With rSCAN, we obtain for LiCuIn<sub>2</sub>Te<sub>4</sub> (I-4) a computed band-gap energy of 1.03 eV.
With r2SCAN, we obtain for the (100) surface of Y3Au2 (P4/mbm) (8.0 Å film) a computed band-gap energy of 0.00 eV.